Simulation summary

| Compound | Symmetry | System | Theory | Closest separation of the N atom pair [angstrom] |
|---|---|---|---|---|
| Cd2Sn4Zn2O7N | P1, triclinic | close dopant pair | r²SCAN+D3(BJ) | 3.066 |
| Sr2In4O7N | Pma2 | middle pair | r²SCAN | 3.410 |
| ScAg3As2O7N | P1, triclinic | dopant pair: middle | HSE | 2.960 |
| Mg2Ac4Ni2O11N | P4/mmm, tetragonal | dopant pair: middle | r²SCAN | 3.656 |